Crystal & Symmetry & Functional & C44 [GPa] & C55 [GPa] & C66 [GPa] & C15 [GPa] & C25 [GPa] & C35 [GPa] \\
\hline
SrAg2SnSe2S2 & C2 & r²SCAN+rVV10 and r²SCAN & 15.0 & 8.7 & 17.1 & 1.2 & -3.1 & 1.1 \\